{"compound": "amorphous In2O3", "system": "O atom (bonded to 4 In; 3.48 Å from the defect) at an O vacancy holding one H (charge +1; as H on metal; the missing O was bonded to 4 In; nearest metals In at 2.0 Å, In at 2.1 Å, In at 2.4 Å, In at 2.4 Å and In at 3.7 Å)", "method": "LAK on r2SCAN geometries", "remark": "such values missed their lab check; a learned potential made the glass", "C_Q(¹⁷O) [MHz]": 2.95}
{"compound": "CHOH* dissociation into CH* and OH* on Pt(111)", "method": "RPBE//rev-vdW-DF2", "remark": "not checked against measurements", "energy change of the surface reaction, each species adsorbed on its own [eV]": 0.41}